1. adsorbed atomic H on (211)-oriented iridium precovered with 1.6 × 10¹⁴ EtCp ligands/cm², 1.82 nm² surface supercell: rev-vdW-DF2 (remark: this method missed its lab check on clean surfaces) formation energy E_f with respect to gaseous H2 -0.77 eV
2. Rh(acac)2 adsorbed on Rh(100), acac: acetylacetonate: rev-vdW-DF2 (remark: this method missed its lab check) formation energy taking Rh(s), CH4(g), H2O(g) and H2(g) as the reference states 8.36 eV
3. substitutional tin on the silicon site in the vicinity of the polar-face 4H-SiC/SiO2 interface, 1.2 Å into the amorphous SiO2 from interface 2, the C face, (000-1), of 4H-SiC against SiO2, at a site bonded to 1 C + 3 O, Fermi level at the VBM of 4H-SiC, against grey Sn and Si: DFT-r2SCAN (remark: one site in one model; not checked against measurements) defect formation energy in charge state 0 5.33 eV